{"compound": "LaCo2SiGe", "space_group": "No. 107", "method": "MS-PBEl", "remark": "doubtful: it includes the strain energy of another functional's geometry", "mixing enthalpy with respect to I4/mmm LaCo2Ge2 and I4/mmm LaCo2Si2 [meV per atom]": -0.332}